DFT results

AlAs4In5Sb2 [P3m1, #156], Pb dopant on an In site (site 2 of 5), 1-in-15 replacement
functional: r2SCAN meta-GGA
remark: doubtful
substitution energy E_sub: 1.22 eV